Formula & Case & Theory & Remark & Transition level above valence band of 4H-SiC (-1/-2) [eV] \\
\hline
a regular C-C bond with added 2 H near the interface of SiO2 on the polar faces of 4H-SiC (model 4) & 1.1 Å into the 4H-SiC from interface 1, the Si face, (0001), of 4H-SiC against SiO2 & TASK & one site in one model; a metastable level in HSE06; the same calculation in HSE06 missed its lab check & 2.24 \\